Within r2SCAN meta-GGA, Ni$_{5}$CaN$_{4}$ [Pmm2, No. 25] is found to have a mass per unit volume of 4.27 g/cm^3, an energy relative to competing phases of 159 meV/atom, a cohesive energy of the solid of 4.52 eV atom⁻¹ and an electronic density of states at the Fermi level N(E$_{F}$) of 0.59 per eV per atom.

Within r2SCAN meta-GGA, ErFe4B [P6/mmm] is found to have a ΔH$_{f}$ of -0.2 eV atom⁻¹.